SiO2(101) (α-cristobalite, single SiOH: 4.9 nm⁻²), surface O atom (bonded to Si; accepting an H bond from N, accepting an H bond from O; 0.5 Å below the adsorbate-free surface's top heavy atom) beside reacted Hf(NEtMe)4 (turned into C12H34HfN4 (with H2 from the slab, on O)), coverage 0.61 per nm² | r²SCAN ΔSCF on r²SCAN+rVV10 geometries (remark: its lab check passed, but had no case like this; other products may be lower) | O 1s core-level binding energy (CLBE, from the surface's pre-adsorption vacuum level, aligned to one measured peak) 535.17 eV | O 1s binding energy shift relative to the substrate peak -2.80 eV | initial-state O 1s chemical shift referenced to the substrate signal -2.11 eV | O 1s core-level shift from the substrate line (final-state part only) -0.69 eV
bare α-Al2O3(0001), O atom (in C2H3O2; bonded to C; accepting an H bond from O) of reacted acetic acid (split into C2H3O2 (on Al) and H (on O)), coverage 0.73 per nm² | HSE06 ΔSCF on r²SCAN+rVV10 geometries (remark: other products may be lower) | O 1s core-level binding energy (CLBE, from the surface's pre-adsorption vacuum level, aligned to one measured peak) 537.06 eV | O 1s binding energy shift relative to the substrate peak 1.82 eV